Simulation summary

[r2SCAN+rVV10] TcLiCsI6 (space group P312, #149): mean Bader charge (Cs) = 0.84 e, mean Bader charge (Li) = 0.90 e, mean Bader charge (Tc) = 1.06 e, mean Bader charge (I) = -0.47 e
[DFT-r2SCAN] Au6Pd6La (space group Immm, #71): mean Bader charge (La) = 1.83 e, mean Bader charge (Pd) = -0.07 e, mean Bader charge (Au) = -0.23 e